| crystal | case | method | remark | result |
|---|---|---|---|---|
| aqueous cleavage of the Ti-N bond of Ti(OH)3-NHTi(OH)3 (a cluster model of the oxidised surface of a nitride of Ti) by two HF | reactants plus 3 explicit H2O, preformed etchant complex conc. 1 M, incoming group attaches to the metal first | PBE0-D3(BJ)/SMD//B3LYP-D4 | this method missed its lab check; includes the metal's uptake of water; the metal may hold too few waters; forms with a further bridge, which can be much lower, were left out | G_rel of the reactant complex (RC) at 25 °C, with the infinitely separated reactants set to zero -34.4 kJ/mol |
| α-cristobalite SiO2(101) slab bearing 4.9 single silanols (≡Si-OH) per square nanometer of surface | band of the Si-O stretch of OH bonded to Si (mixed with the bend of OH bonded to Si; motion of the slab's own bonds; the lower in wavenumber of 2 such; 2 modes per cell) at the reacting site before the step O-H* + Ir(MeCp)(chd) → O-Ir(chd)* + MeCpH (chd = 1,3-cyclohexadiene), in-plane cell area of 1.6 nm² | PBEsol | not checked against measurements; rough, from few k-points | total in-plane IR intensity per cell (both components added) 320 km/mol |
| amorphous InGaZnO4 (a-InGaZnO4) | O atom (of those within 4 Å) whose 1s level changes most at an O vacancy holding one H (charge -1; with two electrons trapped on metals) | LAK on r2SCAN geometries | such values missed their lab check; a learned potential made the glass; most sites may ionize in a larger cell; some sites aren't minima in HSE06; some sites include a lasting rearrangement of the glass; most sites are probably less stable than at charge +1 | mean magnitude of the ¹⁷O quadrupolar coupling constant C_Q over 66 sites 3.60 MHz; lowest absolute value of C_Q(¹⁷O) across 66 sites 1.13 MHz; max abs(C_Q) of ¹⁷O over 66 sites 5.92 MHz; site-to-site variation in the absolute ¹⁷O quadrupole coupling constant C_Q (1σ, 66 sites) 1.14 MHz; mean abs(C_Q) of ¹⁷O bonded to 2 Ga and 1 Zn (6 sites) 4.23 MHz; mean abs(C_Q) of ¹⁷O bonded to 1 Ga and 2 Zn (5 sites) 3.73 MHz |
| reaction Ti(C6H6)* → Ti(cyclo[CCHCHCHCHCH])* + H* on Si/Ti-terminated C54-TiSi2(131) (axes a < b < c) | - | harmonic transition-state theory on rev-vdW-DF2 | this method missed its lab check on barriers | log10(k_f/s⁻¹) at 200 °C 3.7; log10(k_f/s⁻¹) at 300 °C 5.3; log10(k_f/s⁻¹) at 400 °C 6.5; base-10 logarithm of the per-site reverse rate constant in s⁻¹ at 300 °C and unit coverages 7.3 |
| Si-doped GaSb (F-43m, 5.5×10²⁰ cm⁻³, 3.12% of Ga sites substituted) | periodic dopant array, charge state q = 0, cell fixed to the undoped r2SCAN+rVV10 lattice, no SOC | r2SCAN | not checked against measurements | carrier group velocity at the Fermi surface divided by that of the pristine host band, corrected for the array's zone folding 0.98; Bloch spectral weight of the unfolded band at the Fermi level E_F 84 %; Si character of the band at the Fermi surface 5.2 %; projected weight of the undoped band on the atom to be replaced, at the Fermi surface 1.5 % |
| amorphous In-Ga mixed oxide with a molar In-to-Ga ratio of 1:5 | In atom (with a share of the trapped electrons; neighbours O at 2.17, 2.22, 2.24, 2.31 and 2.31 Å; nearest metal Ga at 2.66 Å; 3.66 Å from the defect) at interstitial H (charge -1; as a hydroxyl; nearest metals Ga at 2.4 Å, Ga at 2.6 Å, Ga at 2.7 Å, Ga at 2.7 Å and Ga at 2.8 Å) | r2SCAN | not checked against measurements; a learned potential made the glass; metals trap two of the electrons, and in HSE06 such forms are almost never as stable as charge +1; without the cell's charged background, about 0.2 eV higher per unit of positive charge; with the core hole its sign may differ | initial-state indium 1s core-electron binding energy minus its mean value in the film without defects 0.11 eV; initial-state In 1s core-level shift (CLS) from the same atom's binding energy in the pristine structure -0.04 eV |
| amorphous In-Ga mixed oxide with a molar In-to-Ga ratio of 1:1 | O atom (bonded to 2 In and 1 Ga; to 2 In and 2 Ga without the defect; 2.87 Å from the defect) at an O vacancy holding one H (charge -1; as H on metal; the missing O was bonded to 4 In; nearest metals In at 2.0 Å, In at 2.1 Å, In at 2.3 Å, In at 2.4 Å and In at 3.8 Å) | r2SCAN | not checked against measurements; a learned potential made the glass; it may ionize in a larger cell; metals trap two of the electrons, and in HSE06 such forms are almost never as stable as charge +1; without the cell's charged background, about 0.2 eV higher per unit of positive charge; with the core hole its sign may differ | initial-state oxygen 1s core-electron binding energy minus its mean value in the film without defects -0.37 eV; initial-state O 1s core-level shift (CLS) from the same atom's binding energy in the pristine structure -0.30 eV |
| MgF2(110) surface | reaction Mg(Me2amd)* + F* → Mg vacancy + MgF(Me2amd)(g) (Me2amd = N,N'-dimethylacetamidinate) at a top Mg atom (originally bonded to 5 F), surface area of 1.58 nm² per cell | rev-vdW-DF2//r2SCAN+rVV10 | not checked against measurements | energy required for desorption of the etch product 4.93 eV |